Simulation summary

## Ta$_{2}$Rh$_{2}$In (I4/mmm)
r²SCAN+rVV10 results
computed bandgap: 0.0 eV